Calculated properties

With RPBE on rescaled r2SCAN geometries, we obtain for decohesion between adjacent (110) planes in TiN [Fm-3m] (with a stepped cut in a cell of 4.23 × 5.98 Å) (remark: not checked against measurements) a work of cleavage into two relaxed surfaces with the energetically most favourable structure found at the r2SCAN level of 3.36 J m-2. With RPBE on rescaled r2SCAN geometries, we obtain for decohesion between adjacent (111) planes in Ru [Fm-3m] (cut between atomic planes 2.19 Å apart) (remark: not checked against measurements) a relaxed work of separation W_sep in the 1×1 surface cell (both surfaces combined) of 4.33 J m-2, a sum of the unrelaxed surface energies of the two cleavage faces (γ1 + γ2) of 4.53 J m-2 and a rigid-block cohesive strength estimated at the separation of maximum traction in r2SCAN of 34.0 GPa. With DFT-r2SCAN, we obtain for cleavage fracture on a (111) plane decorated with La_Cu substitutional defects in Cu [Fm-3m] (4.52 La per nm² or 1 per 4 primitive cells of the plane, neutral cell, cut between atomic planes 2.06 Å apart) (remark: not checked against measurements; the guests by themselves already part the crystal) an energy per unit cross-sectional area to cleave into two relaxed surfaces of 1.541 J m-2. With PBEsol on rescaled r2SCAN geometries, we obtain for decohesion between adjacent (310) planes in Al [Fm-3m] (cut between atomic planes 0.63 Å apart) (remark: not checked against measurements) a relaxed work of separation W_sep in the 1×1 surface cell (both surfaces combined) of 2.41 J m-2, a sum of the unrelaxed surface energies of the two cleavage faces (γ1 + γ2) of 2.45 J m-2 and a rigid-block cohesive strength estimated at the separation of maximum traction in r2SCAN of 13.0 GPa. Calculations on cleavage fracture on a (0001) plane decorated with Se_Co substitutional defects in Co [P63/mmc] (4.78 Se per nm² or 1 per 4 primitive cells of the plane, neutral cell, cut between atomic planes 1.98 Å apart) with r2SCAN+rVV10 on rescaled PBEsol geometries (remark: not checked against measurements) yield an energy per unit cross-sectional area to cleave into two relaxed surfaces of 3.35 J m-2. With DFT-PBEsol, we obtain for cleavage through a sheet of Sn on Fe sites in the (110) plane of Fe [Im-3m] (4.55 Sn per nm² or 1 per 4 primitive cells of the plane, neutral cell, cut between atomic planes 1.97 Å apart) (remark: not checked against measurements) an energy per unit cross-sectional area to cleave into two relaxed surfaces of 4.04 J m-2. Calculations on decohesion between adjacent (111) planes in SiC [F-43m] (cut between atomic planes 1.89 Å apart, with Si outermost on one side and C on the other) with r2SCAN+rVV10 on r2SCAN geometries (remark: not checked against measurements; may depend on the slab's thickness) yield a relaxed work of separation W_sep in the 1×1 surface cell (both surfaces combined) of 7.40 J m-2 and a sum of the unrelaxed surface energies of the two cleavage faces (γ1 + γ2) of 7.93 J m-2. Calculations on cleavage fracture on a (111) plane decorated with Sn_Au substitutional defects in Au [Fm-3m] (3.39 Sn per nm² or 1 per 4 primitive cells of the plane, neutral cell, cut between atomic planes 2.38 Å apart) with PBEsol on rescaled r2SCAN geometries (remark: not checked against measurements) yield an energy per unit cross-sectional area to cleave into two relaxed surfaces of 1.587 J m-2. Calculations on decohesion between adjacent (110) planes in NbAl3 [I4/mmm] (D022 structure, cut between atomic planes 1.35 Å apart, with Al outermost on one side and Nb and Al on the other) with DFT-r2SCAN (remark: not checked against measurements; r2SCAN probably overstates the clean faces' magnetism) yield a relaxed work of separation W_sep in the 1×1 surface cell (both surfaces combined) of 3.95 J m-2, a sum of the unrelaxed surface energies of the two cleavage faces (γ1 + γ2) of 4.54 J m-2, a σ_max of the rigid traction–separation curve of 32.1 GPa, an opening displacement at peak traction of 0.65 Å and an unrelaxed cleavage energy per broken bond of 0.55 eV. With DFT-r2SCAN, we obtain for decohesion between adjacent (111) planes in Ag [Fm-3m] (cut between atomic planes 2.37 Å apart) (remark: not checked against measurements) a relaxed work of separation W_sep in the 1×1 surface cell (both surfaces combined) of 1.838 J m-2, a sum of the unrelaxed surface energies of the two cleavage faces (γ1 + γ2) of 1.841 J m-2, a σ_max of the rigid traction–separation curve of 12.0 GPa, an opening displacement at peak traction of 0.51 Å and an unrelaxed cleavage energy per broken bond of 0.28 eV. With DFT-r2SCAN, we obtain for decohesion between adjacent (100) planes in MgAl2O4 [Fd-3m] (spinel structure, a corrugated cut whose sides interlock by 0.22 Å, with O outermost on both sides) (remark: not checked against measurements; the slab may have begun to change phase, so it may depend on the thickness) a relaxed work of separation W_sep in the 1×1 surface cell (both surfaces combined) of 4.23 J m-2. Calculations on cleavage on the (110) plane of WSi2 [I4/mmm] (C11b structure, cut between atomic planes 2.27 Å apart, with W and Si outermost on both sides) with PBEsol on rescaled r2SCAN geometries (remark: not checked against measurements) yield a relaxed work of separation W_sep in the 1×1 surface cell (both surfaces combined) of 5.12 J m-2, a sum of the unrelaxed surface energies of the two cleavage faces (γ1 + γ2) of 5.39 J m-2 and a rigid-block cohesive strength estimated at the separation of maximum traction in r2SCAN of 39.9 GPa. Calculations on cleavage on the (112) plane of MoSi2 [I4/mmm] (C11b structure, cut between atomic planes 0.67 Å apart, with Si outermost on both sides) with r2SCAN+rVV10 on r2SCAN geometries (remark: not checked against measurements) yield a relaxed work of separation W_sep in the 1×1 surface cell (both surfaces combined) of 5.66 J m-2, a sum of the unrelaxed surface energies of the two cleavage faces (γ1 + γ2) of 6.22 J m-2 and a rigid-block cohesive strength estimated at the separation of maximum traction in r2SCAN of 43.7 GPa. Calculations on decohesion between adjacent (-201) planes in Ga2O3 [C2/m] (β-gallia-type structure, axes b < c < a, β = 104°, a corrugated cut whose sides interlock by 0.03 Å, with Ga outermost on both sides) with DFT-r2SCAN (remark: not checked against measurements) yield a relaxed work of separation W_sep in the 1×1 surface cell (both surfaces combined) of 1.893 J m-2. With PBEsol on rescaled r2SCAN geometries, we obtain for decohesion between adjacent (001) planes in MgF2 [P42/mnm] (rutile-type structure, cut between atomic planes 1.52 Å apart, with Mg and F outermost on both sides) (remark: not checked against measurements) a relaxed work of separation W_sep in the 1×1 surface cell (both surfaces combined) of 2.09 J m-2, a sum of the unrelaxed surface energies of the two cleavage faces (γ1 + γ2) of 2.70 J m-2 and a rigid-block cohesive strength estimated at the separation of maximum traction in r2SCAN of 19.7 GPa. Calculations on decohesion between adjacent (100) planes in AuAl2 [Fm-3m] (fluorite-type structure, cut between atomic planes 1.50 Å apart, with Al outermost on one side and Au on the other) with RPBE on rescaled r2SCAN geometries (remark: not checked against measurements) yield a relaxed work of separation W_sep in the 1×1 surface cell (both surfaces combined) of 2.57 J m-2, a sum of the unrelaxed surface energies of the two cleavage faces (γ1 + γ2) of 2.63 J m-2 and a rigid-block cohesive strength estimated at the separation of maximum traction in r2SCAN of 16.8 GPa.